DFT results

AlGaAs2 in Pm / DFT (LDA) / E_form: -0.40 eV atom⁻¹
NaLiS2 in P63/mmc, no. 194, (0001) in-plane biaxial strain of +2.25%, no out-of-plane cell relaxation / DFT-r2SCAN / computed Eg^dir: 1.408 eV